DFT results

## oxygen interstitial (O_i) in a-In-Ga-Zn-O with In:Ga:Zn = 1:3:2, site geometry at q = 0: peroxide, O(1)–Ga 1.96 Å, O(1)–Zn 2.13 Å, O(2)–Ga 1.94, 2.19 Å
DD-PBE0 results
remark: a learned potential made the glass; not checked against measurements, and a related check on crystals missed; a single hole may be bound too weakly; one site in one model
effective correlation energy U: -1.22 eV

## gas-phase dissociative electron attachment e⁻ + Cu(acac)(C2H4) → Cu(acac)⁻ + C2H4, acac: acetylacetonato
ωB97M-V//ωB97X-D3(BJ) results
remark: not checked against measurements
thermochemical threshold energy at 0 K: 1.20 eV

## CH₃C(C)C(CH)O_ads on ruthenium (0001)
r2SCAN+rVV10//rev-vdW-DF2 results
remark: the same calculation in rev-vdW-DF2 missed its lab check
formation energy (against CH4(g), H2O(g) and H2(g)): 5.02 eV

## reaction Ni(CH3CH(CH3)NC(CH3)NC(CH3)CH3)* → Ni* + CH3CH(CH3)NC(CH3)NC(CH3)CH3* on Ni-terminated δ-Ni2Si(100) (axes b < a < c)
harmonic transition-state theory on optB88-vdW//rev-vdW-DF2 results
remark: the same calculation in rev-vdW-DF2 missed its lab check on barriers
log10 of the forward rate constant in s⁻¹ (200 °C): 9.8
log10 of the forward rate constant in s⁻¹ (300 °C): 10.3
log10 of the forward rate constant in s⁻¹ (400 °C): 10.6
log10 of the backward rate constant in s⁻¹ (300 °C, per site at unit coverages): 11.0